La2Y2PtCu3 in Pmm2, no. 25, Pmm2 order with 75% unlike pairs
functional: r2SCAN
density of states within about 0.4 eV of the Fermi level: 0.793 states/eV per atom

Mg2Pt9Ir in P4/mmm, no. 123
functional: HISS
density of states within about 0.4 eV of the Fermi level: 0.382 states/eV per atom
spin polarisation near the Fermi level: -4.53 %

Hf7AlC2N2 in Pmm2, no. 25, +3% biaxial strain in the (001) plane
functional: PBEsol
density of states within about 0.4 eV of the Fermi level: 0.500 states/eV per atom
energy relative to the unstrained cell: 33.01 meV/atom
mean in-plane stress, positive in tension: 11.09 GPa

RuNi7Ge4 in P-3m1, no. 164
functional: r2SCAN
density of states within about 0.4 eV of the Fermi level: 0.565 states/eV per atom

WTi2IrO8 in Cmm2, no. 35, -1.5% uniaxial strain along [001]
functional: LDA
density of states within about 0.4 eV of the Fermi level: 0.206 states/eV per atom

RuCo3NiAg3 in P1, no. 1, P1 order with 47% unlike pairs
functional: HSE06
density of states within about 0.4 eV of the Fermi level: 0.304 states/eV per atom
spin polarisation near the Fermi level: -21.16 %
largest spin moment on one atom: 2.236 μB

PtSbS in P213, no. 198
functional: vdW-DF2
density of states within about 0.4 eV of the Fermi level: 0.471 states/eV per atom

MgAgHg2Te4 in Ama2, no. 40
functional: PBEsol
density of states within about 0.4 eV of the Fermi level: 0.442 states/eV per atom
shear modulus (Hill average): 9.36 GPa
Young's modulus (Hill average): 26.14 GPa
Poisson's ratio (Hill average): 0.397
longitudinal speed of sound in a polycrystal: 2.883 km/s
transverse speed of sound in a polycrystal: 1.193 km/s

VF3 in Pm-3m, no. 221, spins up-up-down-down
functional: PBEsol
density of states within about 0.4 eV of the Fermi level: 0.636 states/eV per atom
largest spin moment on one atom: 1.809 μB
energy relative to the parallel start: 23.04 meV per V atom

Fe3Ir4Si in I4/mmm
functional: OFR2
density of states within about 0.4 eV of the Fermi level: 0.543 states/eV per atom
largest spin moment on one atom: 3.056 μB

NbSn4S6Se4 in P3m1, +3.6% shear strain between [11-20] and [1-100]
functional: LDA
density of states within about 0.4 eV of the Fermi level: 0.199 states/eV per atom

CaCuAuSn2 in P-1
functional: r2SCAN
density of states within about 0.4 eV of the Fermi level: 0.370 states/eV per atom
energy relative to the P2/c order: -1.729 meV/atom